{"compound": "rhombohedral Ag4Au", "space_group": "R-3m", "method": "EAM (force field)", "polycrystalline shear modulus in the Voigt-Reuss-Hill approximation [GPa]": 31.47, "aggregate Young's modulus Y (VRH) [GPa]": 86.17, "elastic tensor component C11 [GPa]": 168.1, "elastic tensor component C12 [GPa]": 91.26, "elastic tensor component C13 [GPa]": 75.52, "elastic tensor component C33 [GPa]": 167.7}